Within r2SCAN+rVV10, the band of the bend of OH bonded to Si (the highest in wavenumber of 3 such; one mode per cell) at the reacting site before the step O-H* + (O)2Hf(NEtMe)2* → (O)3Hf(NEtMe)* + HNEtMe (earlier: Hf(NEtMe)4 binds at O-H and loses NEtMe as HNEtMe, then the grafted group loses NEtMe as HNEtMe to another O-H) on a-SiO2 (4.1 OH/nm²) (1.5 nm² per periodic cell) (remark: not checked against measurements; one small patch, and a learned potential made the glass) is found to have an infrared intensity (per cell, field normal to the surface) of 32 km/mol.
The reaction Si-O + HCl → Si-Cl + H-O of one molecule with one Si-O bond in amorphous Si44O66 (SiOₓ, x = 1.5) (site selected for a low-lying product state, Si–O distance 1.63 Å, first shell of 4 O for the attacked Si and 2 Si for the leaving O, Si–O–Si = 153°) was studied in PBE0-D3(BJ) on r2SCAN+rVV10 geometries (remark: the glass is a bond-switching model), where its computed gap of the cell at Γ (before the molecule comes) equals 4.65 eV, its computed gap of the cell at Γ (with the molecule beside it, before it reacts) equals 4.67 eV, its computed gap of the cell at Γ (at the transition state) equals 4.86 eV and its computed gap of the cell at Γ (in the product) equals 4.63 eV.
Within DFT (r2SCAN), the vacancy-magnesium pair (V_Ga–Mg_Ga) in wurtzite GaN (No. 186) (spin-polarized, total moment 0 μB at charge state 0 and 1 μB at charge state -1, not the lowest-energy structure but a metastable one at charge state -1) (remark: the spin is unsure) is found to have a mass-weighted displacement ΔQ between the charge states (0/-1) of 2.25 amu^½ Å and a largest displacement of an atom between the charge states (0/-1) of 0.19 Å.
An O atom (bonded to 1 Ga and 2 Zn; 2.99 Å from the defect) at interstitial H (charge -1; as H on metal; nearest metals Zn at 1.7 Å, Zn at 1.8 Å, Zn at 2.9 Å, Zn at 3.0 Å and Ga at 3.1 Å) in a-Ga-Zn-O (cation ratio Ga:Zn = 1:5) was studied in DFT (r2SCAN) (remark: not checked against measurements; a learned potential made the glass; usually not the lowest form at this charge; without the cell's charged background, about 0.2 eV higher per unit of positive charge; with the core hole its sign may differ), where its initial-state O 1s binding-energy shift (relative to its element's mean in the defect-free film) equals -0.44 eV and its initial-state O 1s binding-energy shift (relative to the same atom without the defect) equals 0.07 eV.
A neutral P atom on Sb's site in clean (110) face of InSb (in-plane supercell area 1.80 nm²) was studied in r2SCAN+rVV10 (remark: this method missed its lab check), where its segregation energy from the sixth atomic layer to the top atomic layer (negative if favourable) equals 0.21 eV, its segregation energy from the sixth atomic layer to the second atomic layer (negative if favourable) equals -0.05 eV, its segregation energy from the sixth atomic layer to the third atomic layer (negative if favourable) equals 0.06 eV and its segregation energy from the sixth atomic layer to the fourth atomic layer (negative if favourable) equals -0.01 eV.
the nitrogen vacancy with an added fluorine atom near the interface of Al2SiO5 deposited on GaN(0001) (distance from interface 2 0.8 Å, within GaN, (000-1) N-face in contact with Al2SiO5) was studied in DFT (r2SCAN) (remark: one site in one model; includes a wider rearrangement of the stack; not checked against measurements), where its binding energy (positive if bound) relative to a free F atom (charge +2 before and after) equals 6.41 eV, its binding energy (positive if bound) relative to a free F atom (charge +1 before and after) equals 3.65 eV, its binding energy (positive if bound) relative to a free F atom (Fermi level at the VBM of GaN) equals 6.22 eV and its binding energy (positive if bound) relative to a free F atom (Fermi level at mid-gap of GaN) equals 5.39 eV.
A Cl atom (bonded to 2 Hf of the surface) of reacted Si2Cl6 (split into Cl5FSi2 (with F from the slab, on Hf) and Cl (on Hf)) on a-HfO2 with F coverage of 6.7 nm⁻² (at a coverage of 0.84/nm²) was studied in r2SCAN+rVV10 (remark: one small patch, and a learned potential made the glass; the surface is metastable, as it has a lower form; other products may be lower), where its shortest bond length Cl-Hf (to the surface) equals 2.58 Å, its longest bond length Cl-Hf (to the surface) equals 2.76 Å and its height above the adsorbate-free surface's top heavy atom equals -1.1 Å.
Within optB88-vdW//rev-vdW-DF2, an overlayer of NH on Al-terminated Ni2Al3(10-11) (slab cell with a surface area of 1.21 nm²) (remark: not checked against measurements) is found to have a mean formation energy per adsorbate (0.8 per nm², against NH3(g) and H2(g)) of -1.37 eV, a mean formation energy per adsorbate (2.5 per nm², against NH3(g) and H2(g)) of -1.39 eV and a mean formation energy per adsorbate (4.1 per nm², against NH3(g) and H2(g)) of -1.36 eV.
A Ga atom (bonded to 5 O; 2.93 Å from the defect) at interstitial H (charge +1; as a hydroxyl; nearest metals Ga at 2.5 Å, In at 2.6 Å, Ga at 2.6 Å, In at 2.7 Å and In at 2.8 Å) in a-In–Ga–Zn–O with cation ratio In:Ga:Zn = 3:2:1 was studied in HSE06 on r2SCAN geometries (remark: such values missed their lab check; a learned potential made the glass), where its quadrupole coupling C_Q of ⁷¹Ga equals 19.8 MHz.
An interstitial lithium atom (Li_i) in wurtzite BeO (No. 186) (defect charge of +1) was studied in PBEsol (partly with r2SCAN force constants) + T-matrix (remark: not checked against measurements; the defect's scattering is probably a little low; a charged defect's resonance can depend on the cell's size), where its lowest resonant phonon-scattering frequency (sharp or broad, from the scattering phase shifts) equals 14 THz.
The vacancy-hafnium pair (V_Y–Hf_Y) in cubic Y2O3 (charge -1, spin 1/2, on the Y site with 6 O at a mean 2.28 Å and the Y site with 6 O at a mean 2.28 Å, about C1 symmetry, nucleus: O with 3 Y at 2.14 to 2.21 Å, 3.18 Å from the atom with the most spin) was studied in DD-PBE0 on HSE06 geometries (remark: this charge is never the stable one), where its isotropic ¹⁷O hyperfine coupling a equals -3.23 MHz, its axial ¹⁷O hyperfine coupling b (A∥ = a + 2b) equals -3.67 MHz, its quadrupole coupling eQVzz/h of ¹⁷O equals -1.44 MHz and its net spin on the atom (in its Voronoi cell) equals 0.021 electrons.
Within DFT (r2SCAN), an O atom (bonded to 1 In and 2 Ga; 2.56 Å from the defect) at an O vacancy (charge 0; the missing O was bonded to 1 In and 2 Ga; nearest metals Ga at 1.6 Å, In at 1.7 Å, Ga at 1.9 Å, Ga at 3.0 Å and Ga at 3.4 Å) in a-In-Ga-O (cation ratio In:Ga = 1:2) (remark: not checked against measurements; a learned potential made the glass; with the core hole its sign may differ) is found to have an initial-state O 1s binding-energy shift (relative to its element's mean in the defect-free film) of 0.01 eV and an initial-state O 1s binding-energy shift (relative to the same atom without the defect) of 0.50 eV.
Na-substituted CdTe (F-43m, 6.25% Na occupancy on the Cd site, 9.0×10²⁰ cm⁻³) (without spin-orbit coupling, r2SCAN+rVV10 cell size and shape kept as before doping, periodically spaced neutral dopants) was studied in DFT (r2SCAN) (remark: not checked against measurements), where its Fermi level below the valence band edge equals 0.175 eV and its Fermi level below the conduction band edge equals 1.514 eV.
a single CuInP2S6-type layer of CuAlP2S6 (coherent switching, fixed cell) was studied in HSE06 on r2SCAN+rVV10 geometries (remark: not checked against measurements; not at this method's own saddle), where its switching barrier equals 146.66 meV per 10-atom cell.
Within hybrid DFT (HSE06), a Ga vacancy near the SiO2 interface on both polar faces of GaN (3.9 Å into GaN from interface 2, N-face GaN (000-1) / SiO2, 4-fold N coordination) (remark: one site in one model; the defect moves or rebonds away from this site; not converged with the cell's size; an unsure charge correction; this method missed its lab check) is found to have a transition level above valence band of GaN (+4/+3) of 0.15 eV, a transition level below conduction band of GaN (+4/+3) of 3.06 eV, a transition level above valence band of amorphous SiO2 (+4/+3) of 1.22 eV, a transition level below conduction band of amorphous SiO2 (+4/+3) of 6.26 eV, a transition level above valence band of GaN (+3/0) of 1.17 eV and a transition level below conduction band of GaN (+3/0) of 2.04 eV.
a vacant N site near the interface of SiO2 on both polar faces of Al0.25Ga0.75N (depth 5.9 Å in Al0.25Ga0.75N, interface 2 = N-polar (000-1) Al0.25Ga0.75N meeting SiO2, 2 Al + 2 Ga nearest neighbours) was studied in hybrid DFT (HSE06) (remark: one site in one model), where its net spin moment (charge state +1) equals 0.00 μB and its shortest distance across the vacancy, Ga-Ga (charge state +1) equals 3.11 Å.
Within r2SCAN+rVV10, the reaction SiCl4 → SiCl3* + Cl* (dissociative adsorption) on bare Ir(111) (1.02 nm² cell) is found to have a Bader charge of the reacting Ir atom at the transition state of 0.11 e, a Bader charge of the reacting Si atom at the transition state of 2.17 e and a Bader charge of the reacting Cl atom at the transition state of -0.48 e.
yttrium interstitial in amorphous TiB2 (starting positions at the largest voids, after relaxation, mean over sites) was studied in RPBE on r2SCAN geometries (remark: not checked against measurements; a learned potential made the glass; the glass settled further at some sites), where its solution energy (against bulk Y) equals -1.18 eV.
Within HISS, a Ge vacancy near the interface of pseudomorphic Ge on Si(001) (2.2 Å into the Ge from interface 1, at a site bonded to 4 Ge) (remark: one site in one model; the same calculation in HSE06 missed its lab check) is found to have an effective correlation energy U (charge -1) of 0.33 eV.
Within r2SCAN ΔSCF, a metal with a share of the trapped electrons at an O vacancy (charge 0) in a-In-Zn-O (cation ratio In:Zn = 1:3) (remark: not checked against measurements; a learned potential made the glass; most sites may ionize in a larger cell; some sites include a lasting rearrangement of the glass) is found to have a core-level In 3d binding-energy shift (relative to its element's mean in the defect-free film, mean over 23 sites where that is In) of -0.35 eV, a core-level In 3d binding-energy shift (relative to its element's mean in the defect-free film, lowest of 23 sites where that is In) of -0.82 eV, a core-level In 3d binding-energy shift (relative to its element's mean in the defect-free film, highest of 23 sites where that is In) of 0.09 eV, a scatter (1σ) of the core-level In 3d binding-energy shift (over 23 sites where that is In) of 0.23 eV, a core-level In 3d binding-energy shift (relative to its element's mean in the defect-free film, mean over the 3 sites where it's bonded to 3 O) of -0.48 eV and a core-level In 3d binding-energy shift (relative to its element's mean in the defect-free film, mean over the 15 sites where it's bonded to 4 O) of -0.33 eV.
An O atom (neighbours Zn at 1.88 Å (which has 4 O), Ga at 1.89 Å (5 O), Zn at 1.99 Å (4 O), Ga at 2.15 Å (5 O)) in amorphous In-Ga-Zn oxide (In:Ga:Zn = 1:4:1) (defect-free, quenched sample 7, 1 eV broadening, energy scale calibrated to ZnO's measured peak) was studied in r2SCAN with a full core hole (remark: such values missed their lab check; a learned potential made the glass), where its onset of the O K-edge absorption (where the cross-section reaches 0.25 Mb) equals 532.54 eV, its centroid of the O K-edge absorption (over 528 to 548 eV) equals 539.19 eV, its peak energy of the O K-edge absorption (1st of 3 peaks) equals 533.8 eV, its peak energy of the O K-edge absorption (2nd of 3 peaks) equals 538.3 eV and its peak energy of the O K-edge absorption (3rd of 3 peaks) equals 543.3 eV.
Within RPBE ΔSCF on r2SCAN+rVV10 geometries, a surface N atom (bonded to 4 Ta, and to Zr of the adsorbate; 0.3 Å above the adsorbate-free surface's top heavy atom) beside intact adsorbed ZrCp(NMe2)3 on TaN(100) (cubic, clean, distorted) (at a coverage of 0.65/nm²) (remark: its lab check passed, but had no case like this; the thin slab distorts; the surface is metastable, as it has a lower form; the slab is probably too thin, so it may be 0.4 eV off) is found to have a core-level N 1s binding energy (from the Fermi level, calibrated to one measured line) of 397.79 eV and a core-level N 1s binding-energy shift (relative to the substrate's own line) of -0.66 eV.
The sulfur-silver pair (S_O–Ag_Zn) in wurtzite ZnO (No. 186) (charge 0, spin 1/2, about C3v symmetry, nucleus: O with 4 Zn at 1.96 to 1.98 Å, 5.41 Å from the atom with the most spin, mean of 3 alike) was studied in hybrid DFT (HSE06), where its isotropic ¹⁷O hyperfine coupling a equals -6.36 MHz, its axial ¹⁷O hyperfine coupling b (A∥ = a + 2b) equals -2.50 MHz, its quadrupole coupling eQVzz/h of ¹⁷O equals -0.57 MHz, its field-gradient asymmetry η equals 0.43, its net spin on the atom (in its Voronoi cell) equals 0.015 electrons and its net s spin on the atom (in its PAW sphere) equals 0.001 electrons.
the short-circuited TiN(111)/wz-Al0.67Sc0.33N(0001)/TiN(111) heterostructure with each electrode terminated by its Ti plane (8 cation planes thick, ordered alloy with zigzag chains of the rarer cation, rock-salt TiN strained to fit the film, abrupt single-domain model, with 1 N removed and 1 O added for each outermost cation at its top interface) was studied in RPBE on r2SCAN+rVV10 geometries (remark: not checked against measurements; the electrode is strained by up to 5.6%; a band edge is near the Fermi level in r2SCAN+rVV10, so carriers may spill into the film), where its difference between the polarities in the two interfaces' mean electron barrier (polarized up minus down) equals -1.07 eV.
the reaction CoH(PF3)4* → Co(PF3)4* + H* on Si-terminated CoSi2(111) precovered with 4.0 CH3 per nm² (1.49 nm² cell) was studied in RPBE//rev-vdW-DF2 (remark: the saddle has no imaginary mode on a rigid slab), where its energy of the transition state relative to the gas-phase reactant equals 1.29 eV and its energy of the transition state less that on the clean surface, both relative to the gas equals -0.30 eV.
Within RPBE, C diffusion along the Σ17 (530)[001] symmetric tilt grain boundary in bcc Mo (remark: the same calculation in r2SCAN missed its lab check) is found to have a segregation energy from its most stable site in bulk Mo (negative if bound) of -2.02 eV.
A surface Si atom (bonded to 4 Ni and Si, and to S of the adsorbate; level with the adsorbate-free surface's top heavy atom) beside reacted BuSH (split into C4H9S (on Si) and H (on Si)) on bare NiSi (010) substrate (Pnma axes, b < a, c) (at a coverage of 0.89/nm²) was studied in r2SCAN+rVV10 (remark: the thin slab distorts; the surface is metastable, as it has a lower form; other products may be lower), where its shortest bond length Si-Ni equals 2.25 Å, its longest bond length Si-Ni equals 2.37 Å, its bond length Si-Si equals 2.47 Å and its bond length Si-S (to the adsorbate) equals 2.30 Å.
the reaction RhCl(CO)2* + H* → Rh(CO)2* + HCl* on Rh(111) was studied in harmonic transition-state theory on optB88-vdW//rev-vdW-DF2 (remark: the same calculation in rev-vdW-DF2 missed its lab check on barriers; a ligand is bound by another atom than usual; no saddle, and the path may rise further), where its log10 of the backward rate constant in s⁻¹ (300 °C, per site at unit coverages) equals 11.4.
Within r2SCAN+rVV10, the reaction Ta-O + CH3OH → Ta-OCH3 + H-O of one molecule with one Ta-O bond in amorphous Ta2O5 (at one 2.03 Å bond picked as typical, with the attacked Ta bonded to 6 O, and the leaving O to 3 Ta at angles of 130° and 135° to the bond) (remark: this method missed its lab check on reaction energies; a learned potential made the glass; other bonds change too; the search is unsure in glasses with a metal; the attacked bond doesn't fully break) is found to have a reaction energy (from the free gas and the empty glass, negative if favourable) of 0.99 eV.
Within DFT (r2SCAN), interstitial H near the interface of amorphous Al2O3 on ZnO(11-20) (1.8 Å into the amorphous Al2O3 from interface 1, bonded to 1 O at charge +1, bonded to 1 Al at charge -1) (remark: one site in one model; shallow levels aren't counted) is found to have a stable charge across the gap of ZnO of 1 e.
Within LDA on r2SCAN+rVV10 geometries, a substrate-free ZrO2 film with a thickness of 8 cation layers, cut parallel to the (011) plane of the polar Pca21 crystal (P ∥ c, F⁻(ads) on the P+ face and H⁺(ads) on the P− face, 1 of each per 38 Å² cell) (remark: not checked against measurements; the bare film is only metastable) is found to have an energy change from the bare film (per pair of charges put on the faces, taking up HF, negative if favorable) of -3.337 eV.
Within DFT (r2SCAN), S migration by the interstitial mechanism in rutile GeO2 (P42/mnm) (path: the lowest for long-range travel along one line, charge +2) (remark: not checked against measurements) is found to have a migration barrier of 2.38 eV.